Q: What does r2SCAN give for La2CH2 in P-3m1?
A: The V/N is 18 A^3/atom.

Task: estimate the HSE06 result for AlSe in P6_3/mmc.
Answer: V/N 28 A^3/atom

Q: What does rev-vdW-DF2 give for IrI4F2 in I4/mmm?
A: The V/N is 28 A^3/atom.

Task: estimate the r²SCAN+rVV10 result for ZnAu2Cl4 in P42/nnm.
Answer: V/N 25 A^3/atom

Task: estimate the r2SCAN result for NaLiCd2Sb2 in P3m1.
Answer: V/N 25 A^3/atom

Task: estimate the r2SCAN result for Sr3O(O2)2 in Imm2.
Answer: V/N 15 A^3/atom

Task: estimate the r²SCAN+rVV10 result for K2TiGeSe4 in Fddd.
Answer: V/N 31 A^3/atom

Q: What does r²SCAN+rVV10 give for KAgCl2 in Pmn21?
A: The V/N is 25 A^3/atom.